## In2Al2PSb3 [R3m], on the lattice of In2Ga2PSb3
r²SCAN results
remark: without LO-TO splitting
maximum zone-center phonon frequency (no LO-TO splitting): 420 cm^-1

## FeScF6 [No. 148], at the lattice parameters of FeAuF6
r2SCANh results
largest atomic spin magnetic moment: 4.266 μB

## Na2LiRhCl6 [No. 146], [0001] axis strained uniaxially by -0.8%
r2SCAN+rVV10+SOC results
atomic volume: 22.7 Å³/atom

## Na2H2ClF3 [No. 6]
HSE06 results
calculated E_g: 6.22 eV

## GeInSbSe [P3m1], on the lattice of GeGaSbSe
SevenNet-0+D3(BJ) (machine-learned potential) results
frequency of the lowest Γ-point optical mode (negative values denote imaginary frequencies): 38.80 cm^-1

## LiHgBr3 [No. 12]
HSE06+D3(BJ) results
calculated E_g: 3.02 eV

## rhombohedral KNbO3 [R3m], +3% uniaxial strain along [11-20]
PBEsol results
E_strain: 4.904 meV atom⁻¹
uniaxial stress σ (positive in tension): 4.722 GPa

## lithium metaaluminate [No. 156]
mTASK results
calculated smallest valence-to-conduction band gap at the same k-point: 9.131 eV

## coesite (silicon(IV) oxide) [No. 15], (010) plane strained biaxially by -0.5%
r²SCAN results
frequency of the lowest Γ-point optical mode (negative values denote imaginary frequencies): 81.80 cm^-1
mean high-frequency relative permittivity: 2.544
orientationally averaged refractive index in the long-wavelength limit: 1.595
observed: unstrained SiO2 (moganite, C2/c): refractive index = 1.52 (at 589 nm, mean index); unstrained SiO2 (α-quartz, P3121): electronic permittivity = 2.4

## ordered Bi2Se0.5Te2.5 [No. 166], [1-100] axis strained by +1.6%, remaining dimensions unchanged
r2SCAN+rVV10 results
frequency of the lowest Γ-point optical mode (negative values denote imaginary frequencies): 13.36 cm^-1

## Ti2AlC [No. 160]
PBEsol results
electronic DOS in a window of about ±0.4 eV centered on the Fermi energy: 0.427 states/eV per atom
frequency of the highest optical mode at Γ in the computed cell: 689.4 cm^-1

## CsKPbF6 [No. 156], -3% equibiaxial strain in (0001), other strain components zero
PBEsol results
static relative permittivity: 11.9

## carbon [No. 166], [0001] axis strained uniaxially by +2.4%
rVV10 results
remark: doubtful: the k-mesh, or the interpolation on it, may be too coarse; without LO-TO splitting
maximum zone-center phonon frequency (no LO-TO splitting): 1551 cm^-1
observed: unstrained C (diamond, Fd-3m): highest zone-centre phonon = 1332 cm⁻¹ (single crystal, Raman)

## AlB4N5 [No. 160], (0001) plane strained biaxially by -0.5%
GFN1-xTB (tight binding) results
atomic volume: 6.9 Å³/atom

## GaAlNP [No. 156], under an applied pressure of 3 GPa
vdW-DF-cx results
calculated E_g: 0.00 eV

## ordered K0.5Na0.5CN [No. 26]
MGGAC results
remark: doubtful
conduction-band effective mass: 1.97 m_e

## SrLaGa4 [No. 119]
LDA results
atomic volume: 23.0 Å³/atom

## BaIn2O4 [No. 227], under an applied pressure of 1.5 GPa
r²SCAN results
lattice parameter a: 9.616 angstrom
mass density: 6.439 g/cm³
mean nearest-neighbor separation: 2.248 angstrom
distance from oxygen to the closest atom in its first coordination shell: 2.216 angstrom
distance from O to its farthest first-shell neighbor: 2.442 angstrom
ΔV/V: -1.192 %

## ordered Ge0.5Si5.5C [No. 160]
PBEsol results
bulk elastic modulus: 99 GPa

## BaCdIn3 [I4mm]
r²SCAN results
phonon contribution to the basal-plane electrical resistivity at 300 K: 19.87 micro-ohm cm
phonon-limited electrical resistivity ρ_c at 300 K: 45.56 micro-ohm cm
total EPC strength λ: 0.475
electron mean free path at 300 K: 7.999 nm

## Co3RhFe2Ga2 [No. 69]
PBEsol results
bulk elastic modulus: 208 GPa

## HfGeO4 [C2/m]
DD-r2SCANH results
calculated E_g: 6.83 eV

## Sr2CN2F2 [No. 164]
r²SCAN results
formation energy from the elements: -2.42 eV/atom

## K2AlInO4 [P2/m]
HSE06 results
calculated E_g: 4.40 eV